Calculated properties

When a surface W atom (bonded to H and 10 W, and to Si of the adsorbate; level with the adsorbate-free surface's top heavy atom; one of 2 alike) beside intact adsorbed SiH2I2 on bare W(110) (coverage 0.88 per nm²) is calculated with RPBE ΔSCF on r²SCAN+rVV10 geometries (remark: its lab check passed, but had no case like this; at best metastable, as a reacted form is lower), the EB(W 4f7/2) (EF = 0, calibrated to one experimental line) is 31.07 eV and the ΔBE(W 4f7/2) vs. the substrate peak is -0.32 eV.
We ran r²SCAN ΔSCF on r²SCAN+rVV10 geometries on a W atom (bonded to 6 F, and to As of the surface) of intact adsorbed WF6 on GaAs(110) (clean surface) (adsorption density 0.74 nm⁻²) (remark: its lab check passed, but had no case like this; its calibration, in a metal, may not carry over; less sure, as electrons probably drifted into a level that the hole pulls down; less sure for a transition metal in a compound) and found that its W 4f7/2 binding energy (referenced to the vacuum level of the adsorbate-free surface, calibrated to one measured line) is 41.08 eV.
When a W atom (bonded to O and 4 Cl, and to O of the surface) of intact adsorbed WOCl4 on bare α-Al2O3 (0001) substrate (adsorption density 0.73 nm⁻²) is calculated with PBEsol ΔSCF on r²SCAN+rVV10 geometries (remark: its lab check passed, but had no case like this; partly dissociated, with a bond stretched by over 18%; its calibration, in a metal, may not carry over; at best metastable, as a reacted form is lower; a bond of the surface opens; less sure, as electrons probably drifted into a level that the hole pulls down; functionals disagree widely; less sure for a transition metal in a compound), the W 4f7/2 binding energy (referenced to the vacuum level of the adsorbate-free surface, calibrated to one measured line) is 40.75 eV.
We ran HSE06 ΔSCF on r²SCAN+rVV10 geometries on a W atom (in a molecule with no bond to the surface; bonded to 6 Cl) of intact adsorbed WCl6 on SiO2 (amorphous, 4.1 surface OH per nm²) (adsorption density 0.69 nm⁻²) (remark: its lab check passed, but had no case like this; one small patch, and a learned potential made the glass; the surface is metastable, as it has a lower form; its calibration, in a metal, may not carry over; less sure, as electrons probably drifted into a level that the hole pulls down; functionals disagree widely; less sure for a transition metal in a compound) and found that its W 4f7/2 binding energy (referenced to the vacuum level of the adsorbate-free surface, calibrated to one measured line) is 43.03 eV.